1. CaBi4Ti4O15 (Cmc21): r²SCAN EFG tensor eigenvalue Vzz for Ca -1.38 ×10²¹ V/m², asymmetry parameter of the electric field gradient at Ca 0.63, Ca quadrupolar coupling magnitude 1.36 MHz, maximum calcium nuclear quadrupole resonance (NQR) frequency 0.279 MHz
2. cubic V2WRu (Fm-3m): r²SCAN λ_dip (reflectance) 670 nm, dip reflectance 61 %
3. rhombohedral Cs3PbIn3Br8 (R-3m): r2SCAN+rVV10 EFG tensor eigenvalue Vzz for In 1.66 ×10²¹ V/m², asymmetry parameter of the electric field gradient at In 0.16, In quadrupolar coupling magnitude 31.1 MHz, maximum indium nuclear quadrupole resonance (NQR) frequency 5.17 MHz
4. triclinic C15H13N3OS2 (P-1): r2SCAN+rVV10 dNN(H–N) 1.03 Å, dNN(C–H) 1.08 Å, dNN(C–O) 1.23 Å, dNN(C–N) 1.30 Å, shortest C–C distance 1.39 Å, dNN(C–S) 1.74 Å